Simulation summary

compound & space group & system & theory & surface energy per unit area [J/m^2] \\
\hline
TiPtAu intermetallic & P4/nmm, No. 129 & (1 0 1) facet, 9.3 Å film & PET-OMat-S (machine-learned potential) & 1.87 \\